Simulation summary

γ-Sr2GeSe4, Se-site I (ISe) (3-fold site), 1 out of 16 by PBEsol (remark: doubtful: the moment doesn't fit the electron count, so bands are partly filled on this k-mesh) → net spin magnetisation per cell 0.833 μ_B, maximum local spin moment 0.164 μ_B
Ta-Nb compound TaNb15 (Cmmm), neutral Nb vacancy (VNb) (site 5 of 7), simulation box of 32 atoms by r²SCAN → near-Fermi-level density of states (DOS, window half-width ≈ 0.4 eV) 1.347 states/eV per atom
SiSn (F-43m), Sn-site Sb (SbSn), 1 out of 16 by PBEsol → substitution energy 0.82 eV
Ca-Co-In-Sn compound Ca3CoIn3Sn2 (P-62m), neutral Sn-on-Ca antisite (SnCa), simulation box of 27 atoms by r²SCAN+rVV10 → near-Fermi-level density of states (DOS, window half-width ≈ 0.4 eV) 0.331 states/eV per atom
Ti4CSb2 (001) surface (I4/mmm), 14.0 Å thin film by HSE06 → theoretical E_gap 0.00 eV
Pd-Al compound Pd5Al3 (Pbam), Pd-site Au (AuPd) (next to 5 Al and 7 Pd), 1 out of 20 by r²SCAN → unit cell dimension a 5.381 angstrom, b 10.55 angstrom, cell parameter along the c axis 4.056 angstrom, mean distance between the dopant and its 12 nearest neighbours 2.779 angstrom, ΔV/V (per-atom volumes) 0.676 %
Ti-Mo-Ni compound Ti2MoNi (P4/mmm) by rev-vdW-DF2 → volume per atom 14.5 Å³ per atom
Ti4Co3Pd (R-3m) by PBEsol → polycrystalline transverse sound velocity 1.911 km/s, elastic-constant Debye temperature T_D 272.3 K